Simulation summary

## YNi2Al2 (I4/mmm), (100) surface, 7.9 Å film
HSE results
remark: doubtful: it includes the strain energy of another functional's geometry
surface energy: 1.6 J/m2